Calculated properties

Sn5TeSe5 [P-1, triclinic], selenium-site sulfur (site 1 of 3), 1 in 15 | r2SCAN | mean distance from the doped site to its 4 nearest neighbours: 2.805 Å